compound & symmetry & system & measured & functional & result \\
\hline
N3 Pa1 Sr2 & C2/m & - & - & DFT-r2SCAN & density 7.15 g/cm³; energy above competing phases -109 meV/atom; cohesive energy 5.55 eV/atom \\
Mg24 Pt16 Zn9 & R3m & - & - & DFT-r2SCAN & density 8.55 g/cm³; energy above competing phases 26 meV/atom; cohesive energy 3.64 eV/atom; states at Fermi level 0.30 per eV per atom \\
Fr1 Mg1 Sb1 & P4/nmm & - & - & DFT-r2SCAN & density 5.38 g/cm³; energy above competing phases -127 meV/atom \\
Bi25VO40 & C2 & - & - & DFT-r2SCAN & density 9.00 g/cm³; energy above competing phases 3 meV/atom; cohesive energy 4.02 eV/atom \\
B18 Nb4 Pt6 Ti5 & P-3m1 & - & - & DFT-r2SCAN & density 9.68 g/cm³; energy above competing phases 107 meV/atom; cohesive energy 6.65 eV/atom; states at Fermi level 0.31 per eV per atom \\
Heusler Co$_2$MnSb & - & - & - & DFT-r2SCAN & density 9.18 g/cm³; energy above competing phases -22 meV/atom; cohesive energy 3.97 eV/atom; states at Fermi level 0.20 per eV per atom \\
L21 Co$_2$TiGa & - & - & - & DFT-r2SCAN & density 7.94 g/cm³; energy above competing phases -77 meV/atom; cohesive energy 4.75 eV/atom; states at Fermi level 0.26 per eV per atom \\
B16 Hg2 Ti9 & P-3m1 & - & - & DFT-r2SCAN & density 6.36 g/cm³; energy above competing phases 7 meV/atom; cohesive energy 6.26 eV/atom; states at Fermi level 0.15 per eV per atom \\
Ag1 Cu1 Pt2 & R-3m & - & - & r2SCAN+rVV10 & density 15.94 g/cm³; energy above competing phases 2 meV/atom; cohesive energy 5.01 eV/atom; states at Fermi level 0.38 per eV per atom \\
Nb1 O3 Rb1 & P4mm & - & - & r2SCAN+rVV10 & density 5.54 g/cm³; energy above competing phases -56 meV/atom; cohesive energy 5.99 eV/atom \\
Mg1 Mn6 Si2 Sn4 & P6/mmm & - & - & DFT-r2SCAN & density 6.66 g/cm³; energy above competing phases 82 meV/atom; cohesive energy 3.45 eV/atom; states at Fermi level 0.40 per eV per atom \\
As1 Cu1 Rb2 & Cmcm & - & - & DFT-r2SCAN & density 4.13 g/cm³; energy above competing phases -25 meV/atom; cohesive energy 2.48 eV/atom \\
Co1 Ga1 Ru1 Ti1 & F-43m & - & - & DFT-r2SCAN & density 8.88 g/cm³; energy above competing phases -4 meV/atom; cohesive energy 5.24 eV/atom; states at Fermi level 0.06 per eV per atom \\
Nb2 O7 Sr2 & Pnma & non-spin-polarized & Nb2 O7 Sr2 (Cmc21): density 5.1 g/cm³ (X-ray density) & DFT-r2SCAN & density 5.12 g/cm³; cohesive energy 6.50 eV/atom \\
Mn3 Pd2 & Pmmm & - & - & r2SCAN+rVV10 & density 8.60 g/cm³; energy above competing phases 31 meV/atom; cohesive energy 4.26 eV/atom; states at Fermi level 0.47 per eV per atom \\
Nb4 Te4 V1 & I4/m & - & - & DFT-r2SCAN & density 7.43 g/cm³; energy above competing phases 47 meV/atom; cohesive energy 4.84 eV/atom; states at Fermi level 0.35 per eV per atom \\
B10 F2 Li3 V4 & R-3m & - & - & DFT-r2SCAN & density 3.96 g/cm³; energy above competing phases 27 meV/atom; cohesive energy 5.76 eV/atom; states at Fermi level 0.23 per eV per atom \\
LiCuO2 & Pnma & - & - & DFT-r2SCAN & density 4.64 g/cm³; energy above competing phases 37 meV/atom; cohesive energy 4.03 eV/atom \\
Al1 Cu1 Ge1 P4 Si1 & I-4 & - & - & DFT-r2SCAN & density 3.45 g/cm³; energy above competing phases -1 meV/atom; cohesive energy 4.05 eV/atom \\
Cs2 Hg1 S4 Sn1 & C2/c & - & - & r2SCAN+rVV10 & density 4.67 g/cm³; cohesive energy 3.20 eV/atom \\
Ge1 Zr2 & I4/mcm & - & - & DFT-PBEsol & density 7.27 g/cm³; energy above competing phases -22 meV/atom; states at Fermi level 0.49 per eV per atom \\
BeTe & F-43m & - & density 5.09 g/cm³ (zincblende, calculated (X-ray) density), cohesive energy 661 kJ/mol (heats of formation) & r2SCAN+rVV10 & density 5.03 g/cm³; energy above competing phases -460 meV/atom; cohesive energy 3.64 eV/atom \\
cubic perovskite CaNiH$_3$ & - & - & - & DFT-r2SCAN & density 3.94 g/cm³; energy above competing phases -22 meV/atom; cohesive energy 3.27 eV/atom; states at Fermi level 0.16 per eV per atom \\
Bi3 Sn2 W15 & P4/mmm & - & - & r2SCAN+rVV10 & density 15.53 g/cm³; energy above competing phases 78 meV/atom; cohesive energy 6.95 eV/atom; states at Fermi level 0.39 per eV per atom \\
Al1 O6 Sm3 & P2$_1$/c & - & - & r2SCAN+rVV10 & density 7.46 g/cm³; energy above competing phases 128 meV/atom \\
Mg1 S3 Te1 Zn3 & Pmn2$_1$ & - & - & r2SCAN+rVV10 & density 4.16 g/cm³; energy above competing phases 51 meV/atom; cohesive energy 3.32 eV/atom \\
Hf1 O4 Pb1 & P2/c & - & - & DFT-r2SCAN & density 9.57 g/cm³; energy above competing phases 27 meV/atom; cohesive energy 5.78 eV/atom \\
Hf5 Si3 & P6$_3$/mcm & - & density 10.83 g/cm³ (Mn5Si3 type) & DFT-r2SCAN & density 11.05 g/cm³; energy above competing phases 38 meV/atom; cohesive energy 6.51 eV/atom; states at Fermi level 0.36 per eV per atom \\
KTlLa4O4Te3 & I4mm & - & - & DFT-r2SCAN & density 6.30 g/cm³; cohesive energy 5.52 eV/atom \\
Li2NdCuOSeS & Pmmn & - & - & r2SCAN+rVV10 & density 5.09 g/cm³; energy above competing phases 13 meV/atom \\
delta-LiV2O5 & Cmcm & - & - & DFT-r2SCAN & density 3.16 g/cm³; energy above competing phases 37 meV/atom; cohesive energy 5.70 eV/atom \\
Al1 Ca1 O6 Pb1 Ta1 & R3 & - & - & DFT-r2SCAN & density 7.86 g/cm³; energy above competing phases 46 meV/atom; cohesive energy 6.22 eV/atom \\